Simulation summary

Task: estimate the r²SCAN result for Cd$_5$Fe$_6$O$_{14}$ (space group Cmc2$_1$, #36).
Answer: crystal density 5.52 g/cc, ΔE vs. competing phases 85 meV atom⁻¹ and cohesive energy of the solid 4.35 eV atom⁻¹

Task: estimate the r²SCAN result for Li$_2$Mg$_7$Zn$_3$O$_{11}$ (space group P4/mmm, #123).
Answer: crystal density 4.16 g/cc and cohesive energy of the solid 4.63 eV atom⁻¹

Q: What does r²SCAN give for Fe2NdSi2 (space group I4/mmm, no. 139)?
A: The crystal density is 6.28 g/cc, the ΔE vs. competing phases is -1 meV atom⁻¹ and the DOS at E$_F$ is 0.28 per eV per atom.

Q: What does r²SCAN give for Na4LiCu5O6F2 (space group P21/m)?
A: The crystal density is 4.50 g/cc, the ΔE vs. competing phases is 36 meV atom⁻¹, the cohesive energy of the solid is 3.92 eV atom⁻¹ and the DOS at E$_F$ is 0.13 per eV per atom.

Q: What does r²SCAN give for Mg$_4$Co$_2$Rh$_5$P$_6$ (space group I4/mmm, #139)?
A: The crystal density is 6.55 g/cc, the ΔE vs. competing phases is 23 meV atom⁻¹, the cohesive energy of the solid is 4.51 eV atom⁻¹ and the DOS at E$_F$ is 0.28 per eV per atom.

Q: What does r²SCAN give for Sc$_4$Zr$_2$Nb$_4$GeC$_8$ (space group R$\bar{3}$m, #166)?
A: The crystal density is 5.87 g/cc, the ΔE vs. competing phases is 40 meV atom⁻¹, the cohesive energy of the solid is 7.00 eV atom⁻¹ and the DOS at E$_F$ is 0.36 per eV per atom.

Q: What does r²SCAN give for thallium(I) orthovanadate (space group Imm2, #44)?
A: The crystal density is 7.68 g/cc, the ΔE vs. competing phases is 7 meV atom⁻¹ and the cohesive energy of the solid is 4.46 eV atom⁻¹.

Task: estimate the r²SCAN result for PtGa (space group Pnma).
Answer: crystal density 13.17 g/cc, ΔE vs. competing phases -72 meV atom⁻¹, cohesive energy of the solid 4.97 eV atom⁻¹ and DOS at E$_F$ 0.25 per eV per atom